Simulation summary

Q: What does RPBE give for a bismuth adatom on copper (110) (remark: the same calculation in r2SCAN+rVV10 missed its lab check on barriers)?
A: The surface migration energy by the hopping mechanism, easiest direction is 0.263 eV and the hopping barrier in the direction with the second-lowest diffusion barrier is 1.168 eV.